| Formula | Symmetry | System | Theory | Remark | Result |
|---|---|---|---|---|---|
| monoclinic GaAl₄P₃As₂(010) surface | Cm | 7.8 Å film | DFT-HSE06 | - | mean distance to the nearest neighbour 2.354 Å; distance between the film's outermost nuclei 6.517 Å; shortest distance between two atoms 2.319 Å |
| Heusler Ru₂TiSi(110) surface | - | 18.9 Å film | HISS | - | density of states within about 0.2 eV of the Fermi level 0.136 states/eV per atom |
| tetragonal Cr₃Sr₄O₁₀ | I4/mmm | S atom occupying an O lattice site (S_O) (site 4 of 4), 5% S | HISS | not the ground state | net spin moment of the cell 12 μB; largest spin moment on one atom 1.990 μB |
| rhombohedral CuYF₆ | R3̄ | neutral Y-on-Cu antisite (Y_Cu), 32-atom cell | MGGAC | - | net spin moment of the cell 6 μB; largest spin moment on one atom 1.264 μB |
| FeMn₃ | - | (0001)-oriented film, about 12 Å thick ({0001} on the underlying hexagonal axes), with Sn for the outermost Fe | mBEEF | - | density of states within about 0.2 eV of the Fermi level 1.081 states/eV per atom |
| trigonal CdRbSbCl₆ | P312 | - | DFT (LDA) | doubtful: it relaxed to a cell whose proportions differ from the given one's by over 8% | volume 28.0 Å³ per atom |
| tetragonal PdY₂Ge₂(100) surface | P4/mbm | 6.8 Å film | DFT-r2SCAN | - | surface energy 1.30 J/m² |
| orthorhombic TiCuGe(010) surface | Pnma | 9.5 Å film | vdW-DF3-opt2 | - | calculated band gap 0.00 eV |